DFT results

gallium phosphide (GaP), Te_P-V_Ga pair, charge -1, spin 1/2, about Cs symmetry, nucleus: P with 4 Ga at 2.36 to 2.38 Å, 3.79 Å from the atom with the most spin by r²SCAN on HSE06 geometries (remark: the isotropic part lacks core polarization) -> isotropic ³¹P hyperfine coupling a 45.0 MHz, axial ³¹P hyperfine coupling b (A∥ = a + 2b) 15.5 MHz
indium phosphide (InP), N_P-H_i pair, charge 0, spin 1/2, about C3v symmetry, nucleus: P with 4 In at 2.56 to 2.59 Å, 4.92 Å from the atom with the most spin, mean of 6 alike by PBEsol on HSE06 geometries (remark: the isotropic part lacks core polarization; in a test radical the isotropic part was over 25% off the all-electron value) -> isotropic ³¹P hyperfine coupling a 10.0 MHz, axial ³¹P hyperfine coupling b (A∥ = a + 2b) 2.04 MHz